Computed values

Within DFT (PBEsol), a (11-20)-oriented surface of trigonal Ga2AlAsSb2 (space group P3m1) (4.2 Å thick) is found to have a surface energy σ of 0.49 J m⁻².
The (110) surface of zinc-blende AlP (space group F-43m) (11.7 Å film) was studied in DFT-LDA (remark: doubtful: it includes the strain energy of another functional's geometry), where its surface energy σ equals 1.07 J m⁻².
Within r2SCAN meta-GGA, a (100)-oriented surface of tetragonal TiVO4 (space group P-42_1m) (9.1 Å thick) (remark: doubtful: it includes the strain energy of another functional's geometry) is found to have a surface energy σ of 0.68 J m⁻².
A (001)-oriented surface of tetragonal ZnTi4As4Se (space group I4/mmm) (5.1 Å thick) was studied in rev-vdW-DF2 (remark: doubtful: it includes the strain energy of another functional's geometry), where its surface energy σ equals 0.71 J m⁻².
Within DFT (PBE), a (11-20)-oriented surface of rhombohedral Al2NP (space group R3m) (6.9 Å thick) (remark: doubtful: it includes the strain energy of another functional's geometry) is found to have a surface energy σ of 0.44 J m⁻².
A (110)-oriented surface of tetragonal Au3Cu (space group P4/mmm) (6.1 Å thick) was studied in EAM (force field), where its surface energy σ equals 1.30 J m⁻².
Within PET-OMAD-S (machine-learned potential), the (100) surface of La4N3H3 (space group P2/m) (18.0 Å film) is found to have a surface energy σ of 0.52 J m⁻².
Within PET-MAD-S 1.6 (machine-learned potential), a (110)-oriented surface of cubic Pd (space group Fm-3m) (8.4 Å thick) is found to have a surface energy σ of 1.86 J m⁻². When Pd (fcc, Fm-3m) is measured, the mean surface energy is 2.1 J/m².
A (110)-oriented surface of cubic CaCl2 (space group Fm-3m) (9.4 Å thick) was studied in DFT (PBE), where its surface energy σ equals 0.22 J m⁻².
A (11-20)-oriented surface of hexagonal BiPd (space group P6_3/mmc) (4.3 Å thick) was studied in DFT (PBE), where its surface energy σ equals 0.50 J m⁻².
Within PET-OMAD-S (machine-learned potential), a (110)-oriented surface of tetragonal WMoSi4 (space group P4/mmm) (9.1 Å thick) is found to have a surface energy σ of 2.20 J m⁻².
Within DFT (PBE), the (110) surface of Nb2CrFe (space group P4/mmm) (8.6 Å film) (remark: doubtful: it includes the strain energy of another functional's geometry) is found to have a surface energy σ of 2.39 J m⁻².